Calculated properties

Q: What does r2SCAN shifted to the HSE06 gap give for orthorhombic VGaO₄ (Cmcm, No. 63)?
A: The threshold energy for direct absorption of 1 per micrometer is 4.86 eV, the theoretical E_onset − Eg is 0.10 eV, the threshold energy for direct absorption of 10 per micrometer is 5.15 eV, the linear absorption coefficient (direct transitions, 589 nm) is 0.00 per μm and the ideal solar cell efficiency for a 0.5 μm thick absorber with direct absorption only is 0.0 %.

Q: What does r2SCAN shifted to the HSE06 gap give for triclinic Fr₂O₂F₆ (P1, No. 1)?
A: The threshold energy for direct absorption of 1 per micrometer is 2.91 eV, the theoretical E_onset − Eg is 0.00 eV, the threshold energy for direct absorption of 10 per micrometer is 3.02 eV, the linear absorption coefficient (direct transitions, 589 nm) is 0.00 per μm and the ideal solar cell efficiency for a 0.5 μm thick absorber with direct absorption only is 5.7 %.